Calculations on diffusion of the pair of substitutional S and a vacancy on Al sites along the (211) twin boundary in θ-CuAl2 with r2SCAN (remark: not checked against measurements; a lower path may exist) yield a migration barrier along [01-1] of 0.92 eV, an in-plane migration barrier perpendicular to [01-1] of 0.92 eV, a migration barrier along the easiest direction, referenced to bulk of 0.02 eV and a migration barrier in the easiest direction minus the bulk's, plus the segregation energy of -0.55 eV.